DFT results

crystal & symmetry & functional & volume [Å³ per atom] \\
\hline
LaAg2GaS4 & I-42m & HSE06 & 21.8 \\